SCAN gives cubic AlSb (under biaxial strain of +3% in the (001) plane) a lowest optical phonon at the zone centre (negative if imaginary) of 305.7 cm⁻¹.
r²SCAN gives TaNb3V4O20 (Pm) a largest spin moment on one atom of 0.000 μB.
PBE+D3(BJ) predicts that Mn3VO8 (R-3m, #166) has a volume of 11 Å³/atom.
SevenNet-l3i5 (machine-learned potential) gives NiCoCu (I4mm, #107) a volume of 11 Å³/atom.
r2SCAN+SOC predicts that C40 Sn2Hf (under biaxial strain of +2.4% in the (0001) plane) has a density of states within about 0.2 eV of the Fermi level of 0.416 states/eV per atom and a mean in-plane stress, positive in tension of 4.767 GPa.
PBE gives Al2CuNi (R3m, #160) (with the lattice vectors of AgCuAl2) a density of states within about 0.2 eV of the Fermi level of 0.542 states/eV per atom, a Drude plasma energy (mean over directions) of 5.658 eV, a Drude plasma energy (in the basal plane) of 5.505 eV, a Drude plasma energy (along c) of 5.952 eV, a resistivity times mean free path, ρλ (mean over directions) of 10.88 10⁻¹⁶ Ω m² and a resistivity times mean free path, ρλ (in the basal plane) of 10.48 10⁻¹⁶ Ω m².
LDA predicts that InAuO2 (P6_3/mmc, #194) (uniaxial strain ε = +1.2% along [11-20]) (remark: doubtful) has a density of states within about 0.2 eV of the Fermi level of 0.062 states/eV per atom.
PBE predicts that Ge3Si3N8 (R-3m) (+0.5% biaxial strain in the (0001) plane) has a strain normal to the (0001) plane of -0.140 %.
PBEsol predicts that InSbNAs (P3m1, #156) has a bulk modulus of 72 GPa.
PBE+U gives NaCo4BiO7 (Cmc21) a net moment of 0.0 μB/atom.
vdW-DF-cx predicts that Ge6SSe2Te3 (C2/m, #12) (remark: doubtful) has a mean electron mass of 0.10 m_e.
GFN1-xTB (tight binding) predicts that Mo2SSe3 (P3m1, #156) (uniaxial strain ε = +1.2% along [0001]) (remark: doubtful: it relaxed to a cell whose proportions differ from the given one's by over 8%) has a hole mass (harmonic mean over directions) of 1.479 m_e, an energy relative to the unstrained cell of 0.621 meV/atom and a uniaxial stress, positive in tension of 0.801 GPa.
PBE gives Ta2GeTe (Imm2) a calculated band gap of 0.0 eV.
MACE-MPA-0 (machine-learned potential) predicts that HgPbSTe (R3m, #160) has an elastic constant C11 of 31.81 GPa, an elastic constant C12 of 23.74 GPa, an elastic constant C13 of 16.67 GPa, an elastic constant C33 of 40.87 GPa and an elastic constant C44 of -17.43 GPa.
LDA predicts that NiRuSi4 (R-3m, #166) (remark: doubtful: it includes the strain energy of another functional's geometry) has an energy of formation of -0.4 eV/atom.
PBE predicts that Sr5Rh10Co4Si10 (Fmmm) has an energy of formation of -0.7 eV/atom.
PET-OMAD-S+D3(BJ) (machine-learned potential) predicts that InGa2As3 (P3m1, #156) has a volume of 24 Å³/atom.
WC gives beta-Si3N4 (under biaxial strain of -2.25% in the (10-10) plane, other dimensions fixed) a hole mass (harmonic mean over directions) of 0.967 m_e.
PBEsol predicts that CoFe4 (Fmmm, #69) (uniaxial strain ε = -1.5% along [100]) (remark: doubtful) has a density of states within about 0.2 eV of the Fermi level of 1.002 states/eV per atom.
LDA+SOC predicts that InCu (R-3m, #166) (with the lattice vectors of AuIn) has a calculated band gap of 0.0 eV.
PET-OMat-S (machine-learned potential) gives Ti2BaSb2S (P4/mmm, #123) a lowest optical phonon at the zone centre (negative if imaginary) of 67.68 cm⁻¹.
PET-OMAD-S (machine-learned potential) gives Pt2Ir (Immm, #71) (under biaxial strain of +2% in the (001) plane) an energy relative to the unstrained cell of 17.37 meV/atom and a mean in-plane stress, positive in tension of 9.526 GPa.
r2SCAN0 gives ScPO4 (I-4) (on the lattice of AlPO4) a calculated smallest direct gap of 8.614 eV.
SCAN gives zinc-blende AlAs a hole mass (harmonic mean over directions) of 0.258 m_e.